At the r2SCAN meta-GGA level, Ca4AsSeSCl in #119 (remark: without LO-TO splitting) shows a highest zone-center phonon frequency of 229 cm-1.
At the DFT (PBEsol) level, AgSnF3 in P1 shows a shear modulus (Hill average) of 8.64 GPa, a Young's modulus (Hill average) of 23.90 GPa, a Poisson's ratio (Hill average) of 0.382, a longitudinal speed of sound in a polycrystal of 2.735 km/s and a transverse speed of sound in a polycrystal of 1.193 km/s.
According to HSE06 hybrid DFT, NiNbP2 in #194 has a formation energy of -0.85 eV/atom.
At the rigid-ion Morse (force field) level, ilmenite zinc metastannate (biaxial ε∥ = -1.5%, (0001) plane) shows a volume of 11.0 Å³/atom.